Simulation summary

Q: What does r2SCAN+rVV10 with HSE06 band edges give for Re at the Hf position in 1T-hafnium disulfide (remark: spin-orbit coupling matters here, and is left out; less sure for a partly filled d or f shell; a charge may not be stable)?
A: The E(−/2−) - E_VBM is 1.67 eV and the E_CBM - E(−/2−) is 0.19 eV.

Q: What does r²SCAN give for the F-Bi pair (F_i–Bi_Ge) in diamond-cubic germanium (Fd-3m, No. 227) (experimental lattice constants, q = 0) (remark: such values missed their lab check; one k-point can split like atoms by about 0.3 eV)?
A: The initial-state ΔBE(Ge 2p) vs. defect-free crystal (single atom at r = 0.4 Å from defect center) is 0.11 eV, the initial-state Ge 2p core-level shift (CLS) in binding energy vs. pristine bulk, mean over 3 atoms 2.5 Å from the defect centre is -0.12 eV, the initial-state Ge 2p core-level shift (CLS) in binding energy vs. pristine bulk, mean over 3 atoms 4.0 Å from the defect centre is -0.10 eV, the initial-state Ge 2p core-level shift (CLS) in binding energy vs. pristine bulk, mean over 3 atoms 4.2 Å from the defect centre is 0.12 eV, the initial-state Ge 2p core-level shift (CLS) in binding energy vs. pristine bulk, mean over 3 atoms 4.7 Å from the defect centre is -0.10 eV and the initial-state ΔBE(Ge 2p) vs. defect-free crystal (single atom at r = 4.8 Å from defect center) is 0.04 eV.

Task: estimate the r2SCAN+rVV10 result for the reaction Sn-O + H2 → Sn-H + H-O of one molecule with one Sn-O bond in SnO2 glass (at one 1.93 Å bond picked for a low transition state and for a low product, with the attacked Sn bonded to 5 O, and the leaving O to 2 Sn at an angle of 128° to the bond, in the product) (remark: a learned potential made the glass; reducing the cations instead may be far more favourable; the attacked bond doesn't fully break).
Answer: Sn–O distance (attacked atom to leaving atom) 2.10 Å, Sn···H separation of the attacked centre and the guest molecule's attacking atom 1.75 Å, H(attacking)–H(transferred) distance 2.74 Å and O(leaving)–H(transferred) distance 0.98 Å

Task: estimate the DD-RSH-CAM result for F at the Se position in rhombohedral bismuth selenide (R-3m, No. 166) (Wyckoff 6c, CN = 3 (Bi), d_avg = 2.85 Å).
Answer: shortest F–Bi separation, defect charge +1 2.49 Å and off-center displacement of F (charge state +1) 0.91 Å

Task: estimate the transition-state theory on HSE06-D3(BJ)//r2SCAN+rVV10 result for the ligand transfer O* + CF4 → O-CF3* + F*, which hands F to a top Zr atom (originally bonded to 6 O) on adsorbate-free m-ZrO2(-111) (1.33 nm² surface cell) (remark: not checked against measurements).
Answer: log10(rate/s⁻¹) per free site, from the gas at 1 Torr and 150 °C -22.7, log10(rate/s⁻¹) per free site, from the gas at 1 Torr and 250 °C -17.9, log10(rate/s⁻¹) per free site, from the gas at 1 Torr and 350 °C -14.6, log10 of the first-order rate constant in s⁻¹ for reaction of the adsorbed reactant at 150 °C -15.0, log10 of the first-order rate constant in s⁻¹ for reaction of the adsorbed reactant at 250 °C -9.8 and log10 of the first-order rate constant in s⁻¹ for reaction of the adsorbed reactant at 350 °C -6.3

Task: estimate the RPBE on r2SCAN geometries result for In at the vanadium position in vanadium nitride (VN) (P-6m2, No. 187) (remark: not checked against measurements; a structure wasn't relaxed in its final electronic state).
Answer: heat of solution of indium (references: bulk In and bulk V) 6.62 eV

Q: What does r²SCAN give for wurtzite-phase CdS (P6_3mc) with an Al concentration of 5.5×10²⁰ cm⁻³ (2.78% of the Cd sites) (non-SOC calculation, ordered array of charge-neutral dopants, undoped r2SCAN+rVV10 cell parameters) (remark: the same calculation in HSE06 missed its lab check)?
A: The theoretical carrier-induced bandgap shift at matched electron density (undoped host, uniform neutralising background) is -0.016 eV, the absorption-edge blueshift for the pristine host with as many added electrons and a uniform compensating background is 1.077 eV, the conductivity effective mass of the undoped host with an equal electron concentration in jellium is 0.375 mₑ and the bare plasma frequency ω_p of the dopant-free host with equally many electrons in jellium is 1.43 eV.

Task: estimate the rev-vdW-DF2 result for W_4 on graphene (most stable structure located, not reacted with the substrate) (remark: the same calculation in r2SCAN+rVV10 missed its lab check).
Answer: per-atom dissociation energy of the supported cluster into isolated adatoms 4.00 eV, energy required to detach a single atom from the cluster onto the bare surface as an isolated adatom 5.76 eV, formation energy per atom relative to the bulk metal 4.03 eV, E_bind per atom, free-atom reference (positive = stable) 4.70 eV and energy cost of dividing into two surface-bound clusters with 2 and 2 atoms 5.98 eV